Computed values

With DD-PBE0, we obtain for interstitial Cl in amorphous InGaZnO4 (cooled at 3 K/ps) (at a site where it rests at charge -1 as a chloride ion, with Cl bonded to Ga at 2.47 Å, Zn at 2.79 Å, Zn at 2.81 Å, Fermi level at the conduction band minimum, against ½Cl2) (remark: a learned potential made the glass; not checked against measurements; one site in one model) an energy of formation for charge state -1 of -0.64 eV.
Calculations on adsorbed SiCl2CH2CHCH2 on Ni/Si-terminated NiSi(111) with optB88-vdW//rev-vdW-DF2 (remark: the same calculation in rev-vdW-DF2 missed its lab check) yield a formation energy referenced to gas-phase CH4, SiH4, HCl and H2 of -1.06 eV.
With rev-vdW-DF2, we obtain for adsorbed SiClF2 on Co/Si-terminated CoSi(100) (remark: this method missed its lab check) a formation energy referenced to gas-phase HF, SiH4, HCl and H2 of -4.60 eV.
Calculations on interstitial H near the interface of amorphous HfO2 on amorphous InGa3Zn2O8 (3.3 Å into the amorphous InGa3Zn2O8 from interface 2, bonded to 1 O at charge +1, bonded to 1 O at charge -1, Fermi level at the VBM of amorphous InGa3Zn2O8, against H2 molecules) with HISS (remark: one site in one model; includes a wider rearrangement of the stack; the H stays a proton, with its electrons on the stack's own atoms; not converged with the cell's size; not checked against measurements) yield a formation energy for a defect charge of -1 of 4.65 eV.